Calculated properties

Crystal  Space group  System  Functional  Result
CaMgSb₂  -  (100)-oriented slab, about 9 Å thick ({100} on the underlying tetragonal axes)  HISS  ionization potential 3.97 eV
Ni₆InGaN  F4̄3m, #216  -  vdW-DF3-opt1  volume 11.2 Å3/atom
K2NiF4-type Ca₂SiO₄  -  Pb_Si center, 1 in 5  GW (G₀W₀@r2SCAN)  calculated largest gap near E_F 5.306 eV; calculated gap between the highest occupied and lowest unoccupied levels 5.306 eV
CoPtNiAl  R3m, #160  (112̄0) face, 4.0 Å film  PBEsol  D(E) averaged from about 0.2 eV below to about 0.2 eV above E_F 1.012 states/eV per atom; spin polarization near E_F -56.26 %; largest single-site spin moment (m_max) 1.709 μ_B